crystal, space group, theory, density [g/cm³], mean distance to the nearest neighbour [Å], lattice constant a [Å], lattice constant b [Å], lattice constant c [Å], β of the conventional cell [°]
monoclinic Zn₂SnHgTe₄, C2/m, r2SCAN, 7.478, 2.878, 14.15, 4.210, 7.273, 100.1
C18H10I2N2O4, P21/c, rVV10, 2.347, 1.230, 10.89, 4.736, 16.64, 109.3